Calculated properties

- CaO(100) at zero adsorbate coverage, reaction Ca* + MoF6(g) → [1 Mo in Ca's place, with 4 F adsorbed]* + CaF2(g) at a top Ca atom (originally bonded to 5 O), 1.37 nm² cell: r2SCAN+rVV10 (remark: not checked against measurements) reaction energy of the conversion -4.39 eV